Calculated properties

compound	symmetry	system	theory	remark	result
a-InGaO (In:Ga = 1:1)	-	O atom (bonded to 1 In and 2 Ga at 1.81 to 2.32 Å), pristine, quenched model 2	LAK on r2SCAN geometries	such values missed their lab check; a learned potential made the glass	quadrupole coupling C_Q of ¹⁷O -3.65 MHz
Si	No. 227	Ge solute atom at an Si lattice site, coherent TB on (111),, charge state 0, relative to its bulk site	r2SCAN (VASP)	not checked against measurements	site energy (1.2 Å from the fault's middle, in hexagonal stacking) -0.015 eV; site energy (2.0 Å from the fault's middle, in cubic stacking) 0.004 eV; site energy (4.3 Å from the fault's middle, in cubic stacking) 0.002 eV; site energy (5.1 Å from the fault's middle, in cubic stacking) 0.000 eV; site energy (7.5 Å from the fault's middle, in cubic stacking) 0.000 eV